BiGeTe3 (P-31m) / r²SCAN+rVV10 / calculated band gap: 0.5 eV
Ge3 Se1 Te2 (P3m1) / HSE06 / calculated band gap: 0.7 eV